DFT results

## Ru-Sn compound RuSn2 (space group I4/mcm, tetragonal), Ca substitutional on Sn, 1/16 substitution
r2SCAN-L results
remark: doubtful: it includes the strain energy of another functional's geometry
substitutional energy: -0.68 eV

## Fe5Si3 (iron silicide) (space group P6_3/mcm, hexagonal), Nb substitutional on Fe (8-fold site), 1/20 substitution
r2SCAN results
remark: doubtful
substitutional energy: 1.37 eV

## Mn-Au-Zn compound MnAu2Zn, (110)-oriented slab, approximately 9 Å thick, with Ag on the outermost Au sites
HSE06 results
net magnetic moment μ: 1.15 Bohr magnetons per atom

## SnPb4S2Se3(11-20) surface (space group R-3m, rhombohedral), 4.2-Å-thick slab
r2SCAN results
average nearest-neighbour interatomic distance: 2.733 Å
z_max − z_min of the slab's atomic positions: 2.116 Å
shortest interatomic distance: 2.715 Å

## Sc-Zn-In compound ScZnIn2 (space group Cmcm, orthorhombic), (001) face, 12.4-Å-thick slab
PET-OMat-S (machine-learned potential) results
E_surf: 0.62 J/m^2

## Nb2WRh3Al6 (space group Cmmm)
r2SCAN results
near-Fermi-level density of states (DOS, window half-width ≈ 0.4 eV): 0.403 states/eV per atom
G_Hill: 90.08 GPa
VRH-averaged elastic modulus E: 232.7 GPa
mixing enthalpy with respect to P4/mmm NbRhAl2 and P4/mmm WRhAl2: -6.364 meV/atom
Hill-averaged Poisson ratio: 0.292
speed of sound (longitudinal, polycrystalline): 6.216 km/s

## Sc-Pd-Zn-In compound Sc2Pd4ZnIn (space group R-3m, rhombohedral), Mg substitutional on Sc, 1/8 substitution
r2SCAN results
lattice parameter a: 4.531 Å
c: 22.27 Å
average distance from the dopant site to its 14 nearest neighbors: 2.951 Å
volume change per atom: -0.604 %

## Pb2MgSSe2(11-20) surface (space group P3m1, trigonal), 10.2-Å-thick slab
PET-OMat-S (machine-learned potential) results
E_surf: 0.31 J/m^2

## Au-Ag compound AuAg8 (space group I4/mmm, tetragonal), (100) face, 12.9-Å-thick slab
HSE06 results
remark: doubtful: it includes the strain energy of another functional's geometry
E_surf: 0.92 J/m^2

## In3Ga3P2As4 (space group Pm)
PBEsol results
speed of sound (longitudinal, polycrystalline): 4.651 km/s
transverse sound velocity v_t of the polycrystalline aggregate: 2.596 km/s
Debye temperature Θ_D from the average sound velocity: 296.8 K

## ZnCd5Se5Te (space group P3, trigonal), As substitutional on Se (site 2 of 3), 1/15 substitution
r2SCAN results
lattice parameter a: 7.470 Å
c: 7.113 Å
average distance from the dopant site to its 4 nearest neighbors: 2.545 Å
volume change per atom: -0.176 %

## HgPbTe2 (space group P4/mmm)
PBEsol results
G_Hill: 16.22 GPa
VRH-averaged elastic modulus E: 43.64 GPa
mixing enthalpy with respect to Fm-3m PbTe and Fm-3m HgTe: 56.59 meV/atom
Hill-averaged Poisson ratio: 0.345
speed of sound (longitudinal, polycrystalline): 2.753 km/s
transverse sound velocity v_t of the polycrystalline aggregate: 1.339 km/s

## MnFeNi6 (space group P4/mmm), Co substituting for Ni (site 5 of 5), 8.33% Co
LDA results
near-Fermi-level density of states (DOS, window half-width ≈ 0.4 eV): 1.005 states/eV per atom
spin polarisation of the electronic states near the Fermi level: -9.84 %
net μ_spin per cell: 19.47 μ_B
maximum spin magnetic moment on a single atom: 2.929 μ_B

## PuOsB4 (plutonium osmium boride) (space group Cmmm, orthorhombic)
PBEsol results
remark: not the ground state
atomic volume: 10.0 Å^3/atom

## AlGa2BAs4 (space group Cm, monoclinic), neutral Al-on-B antisite defect, 48-atom supercell, referenced to the pure elements
r2SCAN results
formation enthalpy: -1.92 eV

## LiRuF6 (lithium ruthenium fluoride) (space group P312, trigonal), neutral interstitial Xe, 24-atom host supercell
HSE06 results
calculated highest occupied to lowest unoccupied eigenvalue gap: 1.783 eV
net μ_spin per cell: 7 μ_B
maximum spin magnetic moment on a single atom: 2.255 μ_B

## La-Rh compound La3Rh2 (space group R-3, rhombohedral), neutral Rh-site vacancy, 30-atom host supercell
PBEsol results
near-Fermi-level density of states (DOS, window half-width ≈ 0.4 eV): 0.863 states/eV per atom

## Nb2PdSi2 (niobium palladium silicide) (space group P4/mbm, tetragonal), (101) face, 12.7-Å-thick slab
rev-vdW-DF2 results
near-Fermi-level density of states (DOS, window half-width ≈ 0.2 eV): 0.630 states/eV per atom

## Ca-Zn-Bi compound Ca2Zn2Bi3 (space group P-1, triclinic), neutral Ca-on-Zn antisite defect (site 2 of 2), 28-atom supercell, referenced to the pure elements
PBEsol results
formation enthalpy: -0.72 eV

## KAg3ClF5 (space group Pm)
PET-MAD-S 1.6 (machine-learned potential) results
atomic volume: 18.0 Å^3/atom

## Mo3WS4Te4 (space group P-6m2, hexagonal), Bi substitutional on S (next to 3 Mo), 1/16 substitution
LDA (VWN) results
remark: doubtful
net μ_spin per cell: 0.000 μ_B
maximum spin magnetic moment on a single atom: 0.000 μ_B

## ordered CdS0.2Se0.8 (space group I-4m2, tetragonal)
optB86b-vdW results
calculated lowest direct bandgap: 0.512 eV

## GdCuGe (gadolinium copper germanide) (space group P6_3/mmc, hexagonal)
PBEsol results
transverse sound velocity v_t of the polycrystalline aggregate: 2.630 km/s
Debye temperature Θ_D from the average sound velocity: 325.8 K

## ZrP2O6F2, Cl substitutional on F in a sheet, 1/6 substitution
TM results
remark: doubtful
E_vac − E_VBM: 7.78 eV